Computed values

SG4 run on Mg2ScCu3 [P4/mmm] (remark: without LO-TO splitting) finished: top optical phonon = 269 cm⁻¹